According to DFT (r2SCAN), Cu2ZnSnS4 (P-42m) (-3.6% biaxial strain in the (001) plane) has an energy relative to the unstrained cell of 15.36 meV/atom and a mean in-plane stress, positive in tension of -3.560 GPa.
According to DFT (r2SCAN), HfZrMoRh intermetallic (P4mm, No. 99) (remark: doubtful: differences from other cells or methods may come from unequal k-meshes, smearings or other settings) has a lowest optical phonon at the zone centre (negative if imaginary) of 92.16 cm⁻¹.
According to DFT-LDA, VRh (Pm-3m) has an energy of formation of -0.1 eV per atom.
At the DFT-LDA level, Cu2Al3 intermetallic (P-3m1, No. 164) shows a density of states within about 0.2 eV of the Fermi level of 0.258 states/eV per atom.
At the PET-OMat-S (machine-learned potential) level, Al2ScSn intermetallic (P4/mmm, No. 123) shows a volume of 20 Å³ per atom.
At the DFT (PBEsol) level, NaGaSnS4 (sodium gallium tin sulfide) (I-4, No. 82) (remark: without LO-TO splitting) shows a top optical phonon of 362 cm⁻¹.
According to MACE-MPA-0 (machine-learned potential), LiTaSe3 (lithium tantalum selenide) (R3c, No. 161) has an elastic constant C11 of 58.86 GPa, an elastic constant C12 of 29.22 GPa, an elastic constant C13 of 25.95 GPa, an elastic constant C33 of 73.67 GPa and an elastic constant C44 of 2.50 GPa.
At the SOGGA level, BaMgCu2 intermetallic (R-3m, No. 166) shows a volume of 24 Å³ per atom.
At the DFT (PBEsol) level, Y3PbC (yttrium lead carbide) (Pm-3m, No. 221) shows a density of states within about 0.2 eV of the Fermi level of 0.447 states/eV per atom, a shear modulus (Hill average) of 63.87 GPa, a Young's modulus (Hill average) of 153.1 GPa, an elastic constant C11 of 185.2 GPa, an elastic constant C12 of 34.48 GPa and an elastic constant C44 of 57.16 GPa.
At the PET-OMat-S (machine-learned potential) level, Ba2ZnGa intermetallic (P4/mmm, No. 123) shows a lowest optical phonon at the zone centre (negative if imaginary) of 22.35 cm⁻¹.
According to DFT (r2SCAN), Cd2Y6Ga3Si (I4mm) has a density of 5.839 g/cm³, a mean distance to the nearest neighbour of 3.089 Å, a lattice constant a of 5.082 Å, a lattice constant c of 21.93 Å and a mean distance from the Cd site to its 14 nearest neighbours of 3.382 Å.
At the DFT (PBEsol) level, MgSc2Pd3 intermetallic (P4/mmm, No. 123) (+1.2% uniaxial strain along [110]) (remark: doubtful) shows a density of states within about 0.2 eV of the Fermi level of 0.493 states/eV per atom.
At the hybrid DFT (HSE06) level, Sr2SbBr (I41/amd, No. 141) shows a calculated band gap of 1.7 eV.
According to DFT (PBEsol), W2TaSi2C5 (P3m1, No. 156) has an energy of formation of 0.3 eV per atom.
According to DFT (PBEsol), CuAl2-type Ta2Ni (I4/mcm, No. 140) (-3% biaxial strain in the (001) plane) (remark: without LO-TO splitting) has a top optical phonon of 313 cm⁻¹.
At the PET-OMat-S (machine-learned potential) level, FeGaPb intermetallic (F-43m, No. 216) (remark: not the ground state) shows a lowest optical phonon at the zone centre (negative if imaginary) of 105.6 cm⁻¹.
According to SCAN+rVV10, Ti5Al2 intermetallic (C2/m, No. 12) has a volume of 16 Å³ per atom.
At the DFT (r2SCAN) level, CaLa7Zn2 intermetallic (Amm2, No. 38) shows a density of 5.656 g/cm³, a mean distance to the nearest neighbour of 3.400 Å, a lattice constant a of 5.388 Å, a lattice constant b of 5.397 Å, a lattice constant c of 23.09 Å and a mean distance from Ca to its 12 nearest neighbours of 3.823 Å.
At the HSEsol level, CrNi3 intermetallic (Pm-3m, No. 221) (on the lattice of CrIr3) (remark: doubtful: the cells may be in different spin or electronic states, so their differences needn't come from the stated change) shows a lowest optical phonon at the zone centre (negative if imaginary) of 120.7 cm⁻¹.
At the DFT (r2SCAN) level, YScF6 (yttrium scandium fluoride) (Fm-3m, No. 225) (remark: doubtful) shows a mean electron mass of 2.11 electron masses.
According to Stillinger-Weber (force field), Zn2SeTe (Pmc21, No. 26) has a lowest optical phonon at the zone centre (negative if imaginary) of 70.10 cm⁻¹.
At the PET-OMat-S (machine-learned potential) level, ZrTaN (P4/nmm) shows a volume of 15 Å³ per atom.
According to DFT (r2SCAN), KZrNO5 (C2/c, No. 15) has a calculated band gap of 3.3 eV.
According to vdW-DF, Sr2Co6Al3Ga intermetallic (P-6m2, No. 187) has a density of states within about 0.4 eV of the Fermi level of 1.168 states/eV per atom, a spin polarisation near the Fermi level of -53.82 % and a largest spin moment on one atom of 0.739 μB.